First-principles data

With GW (G0W0@PBE), we obtain for rock-salt OZn a theoretical band gap of 2.20 eV. In experiments on OZn (phase not stated), the band gap is 3.2 eV (near room temperature).
Calculations on LaAl4AgS8 in R3m with r2SCAN yield a volume of 20.5 Å³/atom.
With PBEsol, we obtain for trigonal Be2LiNaP2 in P-3m1 a mean electron mass of 0.40 m_e.
With MACE-MPA-0 (machine-learned potential), we obtain for CsRbK2CdAs2 in R3m (remark: without LO-TO splitting) a top optical phonon of 243 cm-1.